{"compound": "BaSr3Si8", "space_group": "P-3m1", "method": "r2SCAN", "volume [Å³ per atom]": 24}